DFT results

Compound  Symmetry  System  Method  Result
In$_8$PAs$_7$  #121  (110) in-plane biaxial strain of +1.5%, no out-of-plane cell relaxation  MACE-MPA-0 (machine-learned potential)  E$_{strained}$ − E$_{unstrained}$ 5.018 meV/atom; mean in-plane normal stress in the tension-positive convention 1.770 GPa
CoCu intermetallic  #12  sheared by +1.12% between the [001] and [010] axes  PET-OMat-S (machine-learned potential)  E$_{strained}$ − E$_{unstrained}$ 0.266 meV/atom; shear component of the stress tensor 0.668 GPa
HfGeSi$_2$O$_8$  #119  +0.8% isotropic strain within the (001) plane  MACE-MPA-0+D3(BJ) (machine-learned potential)  E$_{strained}$ − E$_{unstrained}$ 1.588 meV/atom; mean in-plane normal stress in the tension-positive convention 3.073 GPa
indium gallium aluminum antimonide In$_2$Ga$_3$AlSb$_6$  #156  sheared by +4.5% between the [1$\bar{1}$00] and [11$\bar{2}$0] axes  PBE+D3(BJ)  E$_{strained}$ − E$_{unstrained}$ 5.026 meV/atom; shear component of the stress tensor 1.198 GPa
BaSrHfZrO$_6$  #47  uniaxially strained by +1% along [001]  DFT (r2SCAN)  E$_{strained}$ − E$_{unstrained}$ 1.089 meV/atom; σ (uniaxial, tension positive) 2.420 GPa
scandium indium nitride Sc$_4$InN$_5$  #166  +0.8% isotropic strain within the (0001) plane  BLYP  E$_{strained}$ − E$_{unstrained}$ 1.764 meV/atom; mean in-plane normal stress in the tension-positive convention 3.264 GPa
Al$_2$PBi  #160  -0.75% isotropic strain within the (11$\bar{2}$0) plane  PET-OMat-S (machine-learned potential)  E$_{strained}$ − E$_{unstrained}$ 1.081 meV/atom; mean in-plane normal stress in the tension-positive convention -0.841 GPa
In$_4$Al$_3$P$_3$As$_4$  #160  (0001) in-plane biaxial strain of +1%, no out-of-plane cell relaxation  GFN1-xTB (tight binding)  E$_{strained}$ − E$_{unstrained}$ 2.097 meV/atom; mean in-plane normal stress in the tension-positive convention 1.342 GPa
Al2PAs  P3m1  -2.4% uniaxial strain along [0001], other dimensions held  GFN1-xTB (tight binding)  E$_{strained}$ − E$_{unstrained}$ 5.481 meV/atom; σ (uniaxial, tension positive) -3.470 GPa
ilmenite-type zinc metagermanate  -  +0.5% isotropic strain within the (10$\bar{1}$0) plane  rigid-ion Morse (force field)  E$_{strained}$ − E$_{unstrained}$ 0.531 meV/atom; mean in-plane normal stress in the tension-positive convention 1.758 GPa
carobbiite (potassium fluoride)  -  +3.6% isotropic strain within the (111) plane  PBE+D3(BJ)  E$_{strained}$ − E$_{unstrained}$ 6.547 meV/atom; mean in-plane normal stress in the tension-positive convention 1.641 GPa
zinc-blende AlP  F-43m  -1.5% uniaxial strain along [110]  DFT (LDA)  E$_{strained}$ − E$_{unstrained}$ 1.885 meV/atom; σ (uniaxial, tension positive) -2.025 GPa
wurtzite BeO  P63mc  +3.38% shear strain between [0001] and [11-20]  DFT-PBEsol  E$_{strained}$ − E$_{unstrained}$ 3.360 meV/atom; shear component of the stress tensor 4.619 GPa
tin platinum sulfide SnPtS$_4$  #12  uniaxially strained by +1.5% along [001]  PET-OMat-S+D3(BJ) (machine-learned potential)  E$_{strained}$ − E$_{unstrained}$ 1.869 meV/atom; σ (uniaxial, tension positive) 1.929 GPa
CuInAsCl  #24  (001) in-plane biaxial strain of +3.6%, no out-of-plane cell relaxation  DFT-PBEsol  E$_{strained}$ − E$_{unstrained}$ 17.33 meV/atom; mean in-plane normal stress in the tension-positive convention 3.230 GPa
In$_2$Ga$_2$Se$_3$Te  -  2D sheet, in-plane ε$_{xx}$ = ε$_{yy}$ = +3%  MACE-MPA-0+D3(BJ) (machine-learned potential)  E$_{strained}$ − E$_{unstrained}$ 13.33 meV/atom; average in-plane stress σ$_{2D}$ (+ tensile, − compressive) 1.947 N/m